We ran ωB97M-V//ωB97X-D3(BJ) on the gas-phase dissociation ZrMe(OMe) → Zr(OMe) + CH3 (remark: not checked against measurements; a ground state's spin is unsure) and found that its bond dissociation energy at 0 K is 2.74 eV. When the reaction GeCl4(g) + H* → GeCl3* + HCl(g) (exchange with a surface group; the two bonds swap partners) at a surface Si atom on H-covered Si(110) (1.25 nm² cell) is calculated with HSE06-D3(BJ)//r2SCAN+rVV10 with a ωB97M-V cluster correction (remark: not checked against measurements), the reactant adsorption energy (negative if bound) is -0.41 eV, the energy of reaction ΔE$_r$ (reactants and products both separated) is -0.07 eV, the reaction energy ΔE from non-interacting reactants to adsorbed products, desorption not included is -0.30 eV and the energy cost of releasing the product molecule from the surface into the gas phase is 0.23 eV.